Computed values

interstitial H in amorphous In-Al-Zn oxide (In:Al:Zn = 3:1:2), charge -1, as a hydroxyl whose O is bonded to Al at 1.78 Å, In at 2.21 Å, with the next O 1.59 Å from H by r²SCAN (remark: a learned potential made the glass; this method's wavenumbers just missed their lab check) => harmonic O-H stretch wavenumber 2697 cm-1, O-H bond length 1.017 Å, Bader charge of H 0.64 e